DFT results

[PBEsol] orthorhombic CoPd [Pmmn], (100) face, 5.3 Å slab: magnetic moment = 1.1 μB per atom